Simulation summary

crystal & case & theory & mean Zr bond length inside a domain [angstrom] & avg. Zr bond length, DW region [angstrom] & mean Zr bond length at the transition state for domain-wall motion [angstrom] \\
\hline
the 180° domain wall on (010) in polar orthorhombic (Pca21) ZrO2 & with the tetragonal pattern kept and the polar layers in register, at +2% biaxial strain across the polar axis & r2SCAN+rVV10 & 2.181 & 2.201 & 2.241 \\